DFT results

Na3LuBi2Te6 (C2/m, monoclinic), (001)-oriented surface by r2SCAN+rVV10 => surface energy 0.45 J/m2
K2SeS4 (P2_12_12_1, orthorhombic) by HSE06+D3 => calculated band gap 2.46 eV
AgCr2As2S4 (P-3m1, trigonal) by DFT (r2SCAN) => volume 18.6 Å³/atom
Hf2Au2N (P-3m1, trigonal) by DFT (r2SCAN) => net magnetic moment 0.00 μB/atom
La5NSe4 (C2/m, monoclinic) by DFT (r2SCAN) => formation energy -2.07 eV/atom
CuTi8N4S8 (R-3m) by DFT (r2SCAN) => formation energy -1.53 eV/atom
CuNO3 (R-3c, rhombohedral), (10-14)-oriented surface by DFT (r2SCAN) => ionization energy 5.09 eV
Mg3HfO2(BO3)2 (P2_1/c, monoclinic) by hybrid DFT (HSE06) => calculated band gap 6.52 eV